1. Mn substituting for Ni at the Σ3 (111)[1-10] symmetric tilt grain boundary in NiAl with the CsCl structure, solute on the Ni site 1.2 Å away from the interface plane, boundary area of 0.57 nm² per solute atom: r2SCAN (remark: not checked against measurements) segregation energy from a substitutional site in bulk NiAl (negative if bound) 0.02 eV